| Formula | Symmetry | Method | Remark | Formation energy [eV per atom] |
|---|---|---|---|---|
| Ti2InN | P63/mmc | DFT (LDA) | - | -1.48 |
| ScYSi2O7 | C2, #5 | DFT (LDA) | doubtful: it includes the strain energy of another functional's geometry | -3.60 |
| Ba5Ge3H | I4/mcm, #140 | PBE+D3(BJ) | - | -0.59 |
| ScTaO4 | Pnc2 | DFT (r2SCAN) | doubtful: it includes the strain energy of another functional's geometry | -3.47 |
| TaWMoP3 | Cm, #8 | PET-OMAD-S (machine-learned potential) | - | -0.75 |
| TaWS4 | P-6m2, #187 | DFT-PBEsol | doubtful: it includes the strain energy of another functional's geometry | -1.01 |
| YRu3Si2 | P6/mmm, #191 | revPBE | - | -0.63 |
| LuScO2Br2 | P4mm, #99 | optB88-vdW | - | -3.21 |
| CdMgHg2STe3 | Amm2, #38 | SCAN | doubtful: it includes the strain energy of another functional's geometry | -0.46 |
| Fe3CdSn | R3m, #160 | PET-OMat-S (machine-learned potential) | - | 0.14 |
| K2AgBiI6 | Fm-3m | revPBE | doubtful: it includes the strain energy of another functional's geometry | -0.91 |
| HfTiVN3 | P-3m1, #164 | optB88-vdW | doubtful: it includes the strain energy of another functional's geometry | -1.69 |